DFT results

HfRhSr2O6 in C2/m was studied in DFT-HSE06, where its calculated E$_{gap}$ equals 0.54 eV.
Dy$_2$Te$_4$O$_{11}$ in #15 was studied in DFT-HSE06, where its ΔE$_f$ equals -1.85 eV per atom.
Within Boltzmann equation in r2SCAN+U, Cu$_6$MoO$_8$ in #148 (remark: without scattering by spins) is found to have a κ$_L$,max/κ$_L$,min at 300 K from the r²SCAN+U phonon BTE of 1.42, a minimum over directions of the lattice thermal conductivity κ$_l$ at 300 K from Boltzmann transport using r2SCAN with a Hubbard U correction of 31.49 W m-1 K-1 and a mean phonon thermal conductivity κ$_{ph}$ at 300 K calculated using r2SCAN with a Hubbard U correction of 35.9 W m-1 K-1.
Rb$_4$V$_2$O$_7$ in #12 was studied in r2SCAN+U, where its ρ equals 3.69 g/cm3 and its energy above the convex hull of competing phases equals -13 meV atom⁻¹.